Calculations on the dissociation of adsorbed MoO(NH3)Cl into adsorbed MoO(NH2)Cl and H on Mo/N-terminated β-Mo2N(001) with harmonic transition-state theory on RPBE//rev-vdW-DF2 yield a log10(kf/s⁻¹) at 200 °C of -0.5, a log10(kf/s⁻¹) at 300 °C of 1.7, a log10(kf/s⁻¹) at 400 °C of 3.3 and a log10 of the reverse rate coefficient in s⁻¹ per surface site at 300 °C, for unit coverages of the reacting species of -0.6.
Calculations on *CH3C(CH2)(CH3)N → *CH3C(CH2)CH3 + *N over Mo(321) with harmonic transition-state theory on optB88-vdW//rev-vdW-DF2 (remark: the same calculation in rev-vdW-DF2 missed its lab check on barriers) yield a log10(kf/s⁻¹) at 200 °C of 4.4, a log10(kf/s⁻¹) at 300 °C of 6.0, a log10(kf/s⁻¹) at 400 °C of 7.2 and a log10 of the reverse rate coefficient in s⁻¹ per surface site at 300 °C, for unit coverages of the reacting species of 3.0.
Calculations on the reaction Ru(CH3C(CH2)CHC(CH2)CH2)* → Ru* + CH3C(CH2)CHC(CH2)CH2* on Ru(10-15) with harmonic transition-state theory on r2SCAN+rVV10//rev-vdW-DF2 (remark: the same calculation in rev-vdW-DF2 missed its lab check on barriers; an earlier saddle may be higher; no saddle, and the path may rise further) yield a log10(kf/s⁻¹) at 200 °C of 6.7, a log10(kf/s⁻¹) at 300 °C of 7.7, a log10(kf/s⁻¹) at 400 °C of 8.4 and a log10 of the reverse rate coefficient in s⁻¹ per surface site at 300 °C, for unit coverages of the reacting species of 5.6.
With harmonic transition-state theory on RPBE//rev-vdW-DF2, we obtain for Ti(NH3)* dissociation to Ti(NH2)* + H* on the TiN(100) surface exposing both N and Ti (remark: the barrier may be too low, as DFT didn't follow the whole path) a log10(kf/s⁻¹) at 200 °C of 9.9, a log10(kf/s⁻¹) at 300 °C of 10.4, a log10(kf/s⁻¹) at 400 °C of 10.8 and a log10 of the reverse rate coefficient in s⁻¹ per surface site at 300 °C, for unit coverages of the reacting species of 7.6.
With harmonic transition-state theory on RPBE//rev-vdW-DF2, we obtain for the reaction cyclo[C(CH2CH3)CH2CH2CHCH]* → EtCpH* + H* on Co(0001) (EtCpH: 1-ethylcyclopentadiene) a log10(kf/s⁻¹) at 200 °C of 9.6, a log10(kf/s⁻¹) at 300 °C of 10.2, a log10(kf/s⁻¹) at 400 °C of 10.7 and a log10 of the reverse rate coefficient in s⁻¹ per surface site at 300 °C, for unit coverages of the reacting species of 7.7.
With harmonic transition-state theory on optB88-vdW//rev-vdW-DF2, we obtain for the reaction AlH3(N(CH3)3)* → AlH2(N(CH3)3)* + H* on Al-terminated θ-CuAl2(001) precovered with 1.1 acac per nm² (1.83 nm² cell, acac: acetylacetonate) (remark: the same calculation in rev-vdW-DF2 missed its lab check on clean surfaces' barriers; may be too fast, as any rise to the separated fragments isn't counted) a log10(kf/s⁻¹) at 200 °C of 7.2, a log10(kf/s⁻¹) at 300 °C of 8.3, a log10(kf/s⁻¹) at 400 °C of 9.1 and a log10(sr) at 300 °C, with sr the reactive sticking coefficient without blocking by the layer of 0.0.
Calculations on the reaction Al(N(CH3)2)(Cp)* → Al(Cp)* + N(CH3)2* on Al-terminated Al3Ta(110) with harmonic transition-state theory on RPBE//rev-vdW-DF2 yield a log10(kf/s⁻¹) at 200 °C of 2.9, a log10(kf/s⁻¹) at 300 °C of 4.7, a log10(kf/s⁻¹) at 400 °C of 6.0 and a log10 of the reverse rate coefficient in s⁻¹ per surface site at 300 °C, for unit coverages of the reacting species of 7.0.
Calculations on BBB* dissociation to B2* + B* on the NiAl(110) surface exposing both Al and Ni with harmonic transition-state theory on r2SCAN+rVV10//rev-vdW-DF2 (remark: the same calculation in rev-vdW-DF2 missed its lab check on barriers; the saddle has no imaginary mode on a rigid slab; the surface itself rearranges) yield a log10(kf/s⁻¹) at 200 °C of 0.6, a log10(kf/s⁻¹) at 300 °C of 2.7 and a log10(kf/s⁻¹) at 400 °C of 4.2.
Calculations on the reaction Zr(CH3NCH2)* → Zr* + CH3NCH2* on Si-terminated ZrSi2(021) (axes c < a < b) with harmonic transition-state theory on RPBE//rev-vdW-DF2 yield a log10(kf/s⁻¹) at 200 °C of -3.8, a log10(kf/s⁻¹) at 300 °C of -1.0, a log10(kf/s⁻¹) at 400 °C of 1.0 and a log10 of the reverse rate coefficient in s⁻¹ per surface site at 300 °C, for unit coverages of the reacting species of 4.9.
Calculations on SiH3F(ads) → SiH2F(ads) + H(ads) on Si-terminated PtSi(011) (axes b < a < c) with harmonic transition-state theory on r2SCAN+rVV10//rev-vdW-DF2 (remark: the same calculation in rev-vdW-DF2 missed its lab check on barriers) yield a log10(kf/s⁻¹) at 200 °C of 9.0, a log10(kf/s⁻¹) at 300 °C of 9.5, a log10(kf/s⁻¹) at 400 °C of 9.8, a log10 of the reverse rate coefficient in s⁻¹ per surface site at 300 °C, for unit coverages of the reacting species of -3.1 and a log10 of the probability of reaction per surface impingement from the gas at 300 °C of -3.0.
Calculations on Ta(CH3)(NH)Cl2* + H* → Ta(NH)Cl2* + CH4* on the N-terminated ε-TaN(10-11) surface with harmonic transition-state theory on rev-vdW-DF2 (remark: this method missed its lab check on barriers; the barrier may be far too high, as the path may not begin at the reactant's lowest pose) yield a log10 of the forward rate constant in s⁻¹ at 200 °C, per site at unit coverages of -2.7, a log10 of the forward rate constant in s⁻¹ at 300 °C, per site at unit coverages of 0.1, a log10 of the forward rate constant in s⁻¹ at 400 °C, per site at unit coverages of 2.0 and a log10 of the reverse rate coefficient in s⁻¹ per surface site at 300 °C, for unit coverages of the reacting species of 1.6.
With harmonic transition-state theory on rev-vdW-DF2, we obtain for the reaction CH2CH* → CH2C* + H* on Si-terminated hexagonal MoSi2(10-11) (remark: this method missed its lab check on barriers) a log10(kf/s⁻¹) at 200 °C of 2.7, a log10(kf/s⁻¹) at 300 °C of 4.6, a log10(kf/s⁻¹) at 400 °C of 5.9 and a log10 of the reverse rate coefficient in s⁻¹ per surface site at 300 °C, for unit coverages of the reacting species of 3.6.